{"compound": "B2O2S", "space_group": "R3", "method": "DFT (PBE)", "net magnetic moment μ [Bohr magnetons per atom]": 0.0}
{"compound": "RbGeBO4", "space_group": "P31c", "method": "DFT (PBE)", "net magnetic moment μ [Bohr magnetons per atom]": 0.0}
{"compound": "ordered BaZr0.5Ti0.5O3", "space_group": "Fm-3m", "method": "r²SCAN+U", "net magnetic moment μ [Bohr magnetons per atom]": 0.0}
{"compound": "LiRuZnSn", "space_group": "F-43m", "method": "r2SCAN meta-GGA", "net magnetic moment μ [Bohr magnetons per atom]": 0.0}
{"compound": "NaSnF3", "space_group": "R3m", "method": "r2SCAN meta-GGA", "net magnetic moment μ [Bohr magnetons per atom]": 0.0}
{"compound": "ReO3-type FeF3", "space_group": "Pm-3m", "method": "DFT (PBE)", "net magnetic moment μ [Bohr magnetons per atom]": 0.0}
{"compound": "KNb3O6", "space_group": "P6322", "method": "r²SCAN+rVV10", "net magnetic moment μ [Bohr magnetons per atom]": 0.0}
{"compound": "NiAl", "space_group": "P2_13", "method": "r2SCAN meta-GGA", "net magnetic moment μ [Bohr magnetons per atom]": 0.0}
{"compound": "KLaFe(CN)6", "space_group": "P-31c", "method": "r2SCAN meta-GGA", "net magnetic moment μ [Bohr magnetons per atom]": 0.0}
{"compound": "Rh2MoO6", "space_group": "P-31m", "method": "r2SCAN meta-GGA", "net magnetic moment μ [Bohr magnetons per atom]": 0.0}
{"compound": "BaFe2AsTe2", "space_group": "Cmcm", "method": "r²SCAN+rVV10", "net magnetic moment μ [Bohr magnetons per atom]": 0.0}
{"compound": "ThSeS", "space_group": "Pnma", "method": "r²SCAN+rVV10", "net magnetic moment μ [Bohr magnetons per atom]": 0.0}